DFT results

We ran r2SCAN meta-GGA on HfNiIrSn (F-43m) and found that its bandgap calculated with spin–orbit coupling (SOC) is 0.00 eV.
When ThNiCd (Cmcm) is calculated with r2SCAN meta-GGA, the bandgap calculated with spin–orbit coupling (SOC) is 0.00 eV.
We ran HSE06 hybrid DFT on KLuCu<sub>2</sub>Sb<sub>2</sub> (P-3m1) and found that its bandgap calculated with spin–orbit coupling (SOC) is 0.00 eV.
When CoNi<sub>2</sub>Ir (Pmm2) is calculated with r2SCAN meta-GGA, the bandgap calculated with spin–orbit coupling (SOC) is 0.00 eV.